Computed values

According to r2SCAN, YAu₂Zn₅ in No. 71 (-1.5% (001) biaxial strain) has a distance from Au to its farthest first-shell neighbor of 2.676 Å and a strain perpendicular to the (001) plane of 1.533 %.

According to r2SCAN, Au₂In₂Sb in No. 164 (+2% biaxial strain in (0001), no Poisson relaxation) (remark: doubtful) has a distance from Au to its farthest first-shell neighbor of 3.035 Å.

At the PBEsol level, FeAu₂In in No. 47 (ε_[100] = -1.5%, uniaxial) shows a distance from Au to its farthest first-shell neighbor of 2.899 Å and an average lateral strain of 0.624 %.

At the r2SCAN+D3(BJ) level, AuCl₃ in No. 14 (+3% (001) biaxial strain) shows a distance from Au to its farthest first-shell neighbor of 2.356 Å and a strain perpendicular to the (001) plane of -3.140 %.

At the r2SCAN level, BaAu₂AlGa in No. 25 shows a distance from Au to its farthest first-shell neighbor of 2.714 Å.

According to r2SCAN, Ta₄Pd₃Au in No. 6 (+0.5% (100) biaxial strain) has a distance from Au to its farthest first-shell neighbor of 2.807 Å.

According to r2SCAN, CaLaAuSSe2 in Cmcm (at 6 GPa) has a distance from Au to its farthest first-shell neighbor of 2.572 Å and a volumetric change of -8.591 %.

At the r2SCAN+D3(BJ) level, Au₂GeSe₃ in No. 36 (+0.75% (100) biaxial strain) shows a distance from Au to its farthest first-shell neighbor of 2.442 Å and a strain perpendicular to the (100) plane of -1.201 %.

At the r2SCAN level, SrNiCuAu in No. 6 (-0.5% (100) biaxial strain) shows a distance from Au to its farthest first-shell neighbor of 3.292 Å and a strain perpendicular to the (100) plane of 0.542 %.

At the HSE06 level, AuBiTe in C2/c (+1.6% biaxial strain in the (001) plane) shows a distance from Au to its farthest first-shell neighbor of 3.438 Å and a strain perpendicular to the (001) plane of -0.411 %.

According to r2SCAN, η-AuSn₄ in No. 68 (ε_[100] = +1.2%, uniaxial) has a distance from Au to its farthest first-shell neighbor of 2.901 Å and an average lateral strain of -0.425 %.

At the r2SCAN level, Y₂Au₃Si in No. 25 (+1% (100) biaxial strain) shows a distance from Au to its farthest first-shell neighbor of 3.553 Å and a strain perpendicular to the (100) plane of -0.963 %.

At the r2SCAN level, TiAu₄ in No. 62 shows a distance from Au to its farthest first-shell neighbor of 2.984 Å.

According to PBEsol, AuSn₄InSb₄ in No. 3 (at a pressure of 1.5 GPa) has a distance from Au to its farthest first-shell neighbor of 2.914 Å and a volumetric change of -2.375 %.

At the r2SCAN level, Mg2Au3Ag4 in C2/m (at 10 GPa) shows a distance from Au to its farthest first-shell neighbor of 2.906 Å and a volumetric change of -7.361 %.

According to r2SCAN, Ir₅Au in No. 65 has a distance from Au to its farthest first-shell neighbor of 2.822 Å.

According to r2SCAN, B19 TiAu martensite (ε_[010] = -0.75%, uniaxial) has a distance from Au to its farthest first-shell neighbor of 2.961 Å and an average lateral strain of 0.246 %.

According to r2SCAN, Y₄CdAuZn₂ in No. 25 (+0.75% (100) biaxial strain) has a distance from Au to its farthest first-shell neighbor of 3.138 Å and a strain perpendicular to the (100) plane of -0.804 %.

According to r2SCAN, Ag₂AuSb₄ in No. 12 (-1% (001) biaxial strain) has a distance from Au to its farthest first-shell neighbor of 2.911 Å and a strain perpendicular to the (001) plane of 1.679 %.

At the r2SCAN level, NiPtAu₂Ag₄ in No. 6 (+1.5% (001) biaxial strain) shows a distance from Au to its farthest first-shell neighbor of 2.942 Å and a strain perpendicular to the (001) plane of -1.417 %.

According to r2SCAN, YAuSnS₃ in No. 63 has a distance from Au to its farthest first-shell neighbor of 2.330 Å.

According to r2SCAN, Au (ε_[110] = -2.4%, uniaxial) (remark: doubtful: the k-mesh, or the interpolation on it, may be too coarse) has a distance from Au to its farthest first-shell neighbor of 3.053 Å and an average lateral strain of 1.199 %.

At the r2SCAN+D3(BJ) level, SnAu2H8 in P-1 shows a distance from Au to its farthest first-shell neighbor of 2.009 Å.

According to r2SCAN, Mg₈Cu₅AuGe₂ in No. 12 (at a pressure of 8 GPa) has a distance from Au to its farthest first-shell neighbor of 2.697 Å and a volumetric change of -8.474 %.